Calculated properties

[GGA-PBEsol] Mo (molybdenum) (Im-3m), periodically ordered alloy containing 1 Fe_Mo per 16 Mo lattice sites, neutral Mo15Fe supercell, space group Pm-3m: average lattice parameter a referred to the host unit cell = 3.115 Å
[GGA-PBEsol] W (Im-3m), ordered alloy with In on 1 of 16 W sites, neutral W15In cell of symmetry Pm-3m: average lattice parameter a referred to the host unit cell = 3.168 Å
[GGA-PBEsol] Ru (ruthenium) (P63/mmc), periodically ordered alloy containing 1 Be_Ru per 16 Ru lattice sites, neutral Ru15Be supercell, space group P-6m2: average lattice parameter a referred to the host unit cell = 2.682 Å, c_avg (host-cell basis) = 4.222 Å
[r²SCAN] Cu (copper) (Fm-3m), periodically ordered alloy containing 1 La_Cu per 16 Cu lattice sites, Cu15La cell with Im-3m symmetry, no net charge: average lattice parameter a referred to the host unit cell = 3.724 Å
[r²SCAN] TiN (Fm-3m), ordered alloy with Fe on 1 of 8 Ti sites, neutral Ti7FeN8 cell of symmetry Fm-3m: average lattice parameter a referred to the host unit cell = 4.231 Å, μ(Fe) = 3.41 Bohr magnetons